Simulation summary

cubic SiB₆
functional: DFT (PBEsol)
calculated smallest direct gap: 0.56 eV
lab value: SiB6 (Pnnm): band gap 0.5 eV (approximate)

ZnCo₂O₄ (Fd3̄m)
functional: rev-vdW-DF2
average volume per atom: 9.5 Å3/atom